First-principles data

crystal  symmetry  case  theory  remark  result
cubic Y2O3  #206  nearest-neighbor Ca_Y–V_O pair, charge +1, on the Y site with 6 O at 2.28 Å, atom: Ca with 5 O at 2.22 to 2.34 Å, part of the defect  HSE06 ΔSCF on r²SCAN geometries  such values missed their lab check, which had only other elements  ΔEB(Ca 2p) relative to Ca_Y (q = -1) 0.75 eV
2H-AlN  -  nearest-neighbor C_N–Ca_Al pair, charge 0, atom: Ca with 4 N at 2.20 to 2.89 Å and 1 C at 2.22 Å, part of the defect  HSE06 ΔSCF on r²SCAN geometries  such values missed their lab check, which had only other elements  ΔEB(Ca 2p) relative to Ca_Al (q = -1) 1.23 eV
monoclinic ZrO2  P21/c  Ca on Zr's site next to a vacancy of O, charge -2, on the O site with 3 Zr at 2.05 to 2.16 Å, atom: Ca with 6 O at 2.20 to 2.41 Å, part of the defect  r²SCAN ΔSCF  such values missed their lab check, which had only other elements  ΔEB(Ca 2p) relative to Ca_Zr (q = -2) -0.27 eV; initial-state contribution to the Ca 2p core-level shift relative to substitutional Ca on the Zr site in charge state -2 0.30 eV; final-state relaxation contribution to the Ca 2p BE shift (reference: Ca on the Zr sublattice at charge -2) -0.57 eV